Simulation summary

According to HSE06, Ga substituting for Al in Zr2Al2Si2C5 (space group R-3m) (25% Ga) has a N(E) within ~0.4 eV of E_F of 0.101 states/eV per atom.
At the PBEsol level, Cd at the Co position (CdCo) in ZnCo2O4 (space group I41/amd) (1 in 8) shows a total spin magnetic moment of the cell of 1.001 μB and a maximum local spin moment of 0.209 μB.
According to r²SCAN+D3(BJ), H4Hg2N2BrCl (space group Pmm2) has an electron band mass of 0.51 m_e.
According to r²SCAN, the (100) surface of FePtPdNi (space group I-4m2) (3.8 Å film) has a N(E) within ~0.2 eV of E_F of 0.799 states/eV per atom, a spin polarization near the Fermi level of -55.70 % and a maximum local spin moment of 3.405 μB.